compound  symmetry  system  theory  calculated band gap [eV]  measured
copper germanium telluride (Cu₂GeTe₃)  Imm2, #44  -0.75% uniaxial strain along [001]  HISS  0.0  -
LiCu2SbS4  I-4  -  HSE12s  1.8  -
ordered Mg₀.₅Hg₀.₅S  P3m1, #156  -  HSE06  1.6  -
MnP-type platinum silicide  -  +1% uniaxial strain along [001]  GGA-PBEsol  0.0  unstrained PtSi (B31, Pnma): band gap = 0 eV (a metal, no gap)
In₂VAsO₈  Amm2, #38  -  DD-RSH-CAM  5.6  -
TaNbPt2S6Se2  Cm  -4.5% biaxial strain in the (001) plane  LDA  0.0  -
Cs₂BaZn₂Se₃S  Cm, #8  -  DD-r2SCANH  3.4  -
LiCuGa₂Se₄  I4̄, #82  -0.75% uniaxial strain along [110]  HSE06  2.1  -